Computed values

## SrTeH6 (C2/m)
SevenNet-0 (machine-learned potential) results
volume: 22.1 Å³ per atom

## Sr$_{8}$PtBi$_{5}$ (I-4), neutral Bi vacancy defect (site 2 of 2), 28-atom supercell, referenced to the pure elements
PBEsol results
formation energy: 1.30 eV

## CdGeO$_{3}$ (cadmium metagermanate) (C2/c), (001) slab, 7.9 Å thick film
LDA results
remark: doubtful: it includes the strain energy of another functional's geometry
surface energy: 1.29 J/m²

## HfAgZn (I4mm), (100) slab, 7.6 Å thick film
mBEEF results
density of states within about 0.2 eV of the Fermi level: 0.753 states/eV per atom

## MnSn$_{4}$Te$_{5}$ (I4), neutral Te vacancy defect (next to 2 Mn and 4 Sn), simulation box of 30 atoms
HSE06 results
remark: not the ground state; doubtful: the moment doesn't fit the electron count, so bands are partly filled on this k-mesh
calculated gap between filled and empty levels: 0.000 eV
net spin moment of the cell: 13.5 μB
largest spin moment on one atom: 4.646 μB

## Sr$_{2}$MgAg (Fm-3m), La dopant on a Sr site, substitution level 1/16
r2SCAN results
substitution energy: -0.18 eV

## Fe$_{3}$Pt (I4/mmm), (100) slab, 3.7 Å thick film
HISS results
remark: doubtful: the run may have ended in a false, metastable or unconverged electronic or spin state
work function: 4.53 eV

## HfRhCoGa (F-43m), (110) surface, 8.6 Å film
MS0 results
remark: doubtful: it includes the strain energy of another functional's geometry
surface energy: 2.10 J/m²

## MnFe (P-6m2), (11-20) slab, 7.3 Å thick film
N12 results
remark: doubtful
magnetic moment: 0.57 μB per atom

## CaPb$_{2}$Br$_{6}$ (C2/m), nanosheet, layer number N = 1
MS1 results
calculated band gap: 3.56 eV

## Hf$_{2}$ZrTiSi$_{8}$ (C222), neutral Si vacancy defect (next to 2 Hf, 9 Si, 1 Ti and 2 Zr), simulation box of 24 atoms
PBEsol results
density of states within about 0.4 eV of the Fermi level: 0.441 states/eV per atom

## RuRhCoAl3 (P4mm), Ga substituting for Al (next to 4 Rh and 4 Ru), 1 in 12
HSE06 results
density of states within about 0.4 eV of the Fermi level: 0.207 states/eV per atom

## GaPO2S2 (P1), neutral P-on-Ga antisite, 36-atom cell, from the pure elements
r2SCAN results
formation energy: 3.07 eV

## LaPdBi$_{2}$ (P4/nmm)
BLYP results
remark: doubtful: it includes the strain energy of another functional's geometry
formation energy: -0.60 eV per atom

## Zr$_{2}$Ti$_{2}$PdAu (I-4m2)
PET-OMat-S (machine-learned potential) results
transverse speed of sound in a polycrystal: 1.972 km/s
elastic Debye temperature: 248.7 K

## Be$_{2}$H$_{4}$BNO$_{3}$F$_{2}$ (R3), Sn dopant on a B site, substitution level 1/4
r2SCAN+D3(BJ) results
remark: doubtful: two programs disagree under rVV10
largest spin moment on one atom: 0.146 μB

## Ag2Te2Se (C2/m)
PBEsol results
density of states within about 0.2 eV of the Fermi level: 0.531 states/eV per atom
shear modulus (Hill average): 6.43 GPa
Young's modulus (Hill average): 18.65 GPa
Poisson's ratio (Hill average): 0.451
longitudinal speed of sound in a polycrystal: 3.144 km/s
transverse speed of sound in a polycrystal: 0.942 km/s

## ScZrP2 (P4/mmm), Sb substituting for P (next to 2 Sc and 4 Zr), 1 in 16
PBEsol results
density of states within about 0.4 eV of the Fermi level: 0.338 states/eV per atom

## NpPd2Ge2 (I4/mmm), (100) surface, 8.2 Å film
HISS results
remark: doubtful: it includes the strain energy of another functional's geometry
surface energy: 1.29 J/m²

## MnCr2O8 (P-3)
HSE06 results
calculated band gap: 2.82 eV

## Ti$_{3}$VCN$_{3}$ (R3m), (11-20) slab, 4.4 Å thick film
r2SCAN results
mean distance to the nearest neighbour: 2.009 Å
distance between the film's outermost nuclei: 3.051 Å
shortest distance between two atoms: 1.943 Å

## ZnMoF$_{6}$, Fe dopant on a Mo site in a sheet, substitution level 1/4
PBEsol results
work function: 6.34 eV

## ErAgTe$_{2}$ (P-42$_{1}$m)
PBEsol+U+SOC results
magnetic moment: 0.71 μB per atom

## Ca2VO4 (Pbam), (010) surface, 4.6 Å film
r2SCAN+D3(BJ)-ATM results
surface energy: 1.71 J/m²